Computed values

DD-r2SCAN predicts that sodium at the gallium position (Na_{Ga}) in GaAs (gallium arsenide) (overall spin moment 0 μB when the defect charge is 0, 1 μB when it is -1) (remark: the spin is unsure; may be a broken-symmetry spin state) has a mass-weighted atomic displacement between the relaxed 0 and -1 charge states of 4.37 amu^½ Å and a maximum displacement of any atom between the q = 0 and q = -1 geometries of 0.37 Å. DFT (r2SCAN) predicts that a V_O + SH complex near the a-HfO2/a-In2O3 interface (depth in a-In2O3 = 0.6 Å, relative to interface 1) (remark: one site in one model; a metastable level in HSE06; the glass itself may hold the carrier; the passivant doesn't stay bonded at the defect; includes a wider rearrangement of the stack; its depth differs with its charge; the same calculation in HSE06 missed its lab check) has a thermodynamic transition level ε(+5/+4) relative to the valence band maximum of amorphous In2O3 of 1.05 eV. DFT (r2SCAN) gives a Zn atom (bonded to 4 O; 3.33 Å from the defect) at an O vacancy (charge 0; the missing O was bonded to 1 In and 2 Zn; nearest metals Zn at 1.2 Å, In at 1.8 Å, Zn at 2.5 Å, Zn at 3.3 Å and Zn at 3.3 Å) in amorphous 2:1:3 indium-gallium-zinc oxide (remark: not checked against measurements; a learned potential made the glass; with the core hole its sign may differ) a Zn 1s binding energy shift in the initial-state approximation, relative to the Zn mean in the pristine film of 0.39 eV and an initial-state Zn 1s core-level binding energy shift relative to the same atom in the defect-free structure of 0.08 eV. PBEsol ΔSCF on r2SCAN geometries predicts that an O atom (bonded to 3 Al at 1.76 to 1.94 Å; 2.7 Å from the defect's centre; 3.6 Å into the amorphous Al2O3 from the electrode's outer plane) at interstitial Cl (2.2 Å into the amorphous Al2O3 from the electrode's outer plane) in a stack of sandwich of non-crystalline Al2O3 between molybdenum (110) slabs enriched in oxygen by 6.2 atoms per nm² (remark: atoms' shifts narrowly missed their lab check; one small model of the interface; the stack has a lower, rebuilt form; includes a wider rearrangement of the stack; the shift's zero is unsure by a few tenths of an eV) has an O 1s CLS vs. the mean BE 3–5.5 Å from the metal in defect-free a-Al2O3 of -0.50 eV, an initial-state contribution to the O 1s core-level shift relative to the average line 3 to 5.5 Å from the metal in defect-free amorphous Al2O3 of -0.55 eV and an O 1s core-level shift due to final-state effects, taking as reference the mean line 3 to 5.5 Å from the metal in the defect-free amorphous Al2O3 layer of 0.05 eV. RPBE on rescaled r2SCAN geometries predicts that a freestanding 1.11-nm-thick (001)-oriented thin film of Al3Hf (I4/mmm, tetragonal) (D0₂₂ structure, 5 atomic layers, Al-terminated on both faces) (remark: not checked against measurements) has a per-atom excess energy E_exc vs. bulk (0 K, extra atoms vs. Al metal) of 0.231 eV atom⁻¹ and a nominal-area surface energy γ (0 K, excess atoms at the chemical potential of bulk Al metal) of 1.17 J/m². DFT (r2SCAN) predicts that a sulfur–vacancy defect pair (S_{C}–Va_{Si}) in 4H-silicon carbide (4H host, complex of charge -2 spanning the Si site (4 C atoms 1.88–1.89 Å away) and the C site (4 Si atoms 1.88–1.90 Å away)) (remark: such values missed their lab check) has a carbon 1s initial-state chemical shift in binding energy, referenced to the perfect lattice and averaged over the 2 atoms in the lower-valued of 2 distinct sets lying 2.4 Å from the centre of the defect of -2.41 eV and an initial-state C 1s core-level binding energy shift relative to the pristine crystal for an atom 2.4 Å from the defect center (higher value of 2 inequivalent site types at that distance) of -2.29 eV. RPBE//rev-vdW-DF2 predicts that Ni(CH2CHCH2)2 adsorbed on Ni/Si-terminated NiSi(010) (axes b < a < c) (remark: the same calculation in rev-vdW-DF2 missed its lab check; some starts fell apart, so it may be short-lived) has a binding energy to the surface (negative if bound) of -1.68 eV and a formation energy E_f with respect to solid nickel and gaseous CH4 and H2 of 6.07 eV. HSE06 on r2SCAN geometries gives an O atom (bonded to 3 Ga; 3.33 Å from the defect) (the lower in coupling of 2 such) at an O vacancy holding one H (charge +1; as H on metal; the missing O was bonded to 3 Ga; nearest metals Ga at 1.8 Å, Ga at 2.1 Å, Ga at 2.4 Å, Ga at 3.2 Å and Ga at 3.5 Å) in a-Ga2O3 (remark: such values missed their lab check; a learned potential made the glass) a ¹⁷O quadrupole coupling constant (C_Q) of 4.68 MHz.